Calculated properties

DFT-r2SCAN predicts that orthorhombic Sr2Pd6InP (space group Pmmn, orthorhombic) has a mean Bader charge (Sr) of 1.42 e, a mean Bader charge (Pd) of -0.51 e, a mean Bader charge (In) of 0.31 e and a mean Bader charge (P) of -0.11 e.
DFT-r2SCAN gives tetragonal Au4InSnSb2 (space group I4/mmm, tetragonal) a mean Bader charge (Au) of -0.66 e, a mean Bader charge (In) of 0.78 e, a mean Bader charge (Sn) of 0.79 e and a mean Bader charge (Sb) of 0.54 e.
r2SCAN+rVV10 gives monoclinic Na2SiO2(OH)2·5H2O (space group P21, monoclinic) a mean Bader charge (Na) of 0.89 e, a mean Bader charge (H) of 0.63 e, a mean Bader charge (Si) of 3.31 e and a mean Bader charge (O) of -1.40 e.
DFT-r2SCAN predicts that MnPd8As2 (space group Cm) has a mean Bader charge (Mn) of 0.96 e, a mean Bader charge (Pd) of -0.17 e and a mean Bader charge (As) of 0.21 e.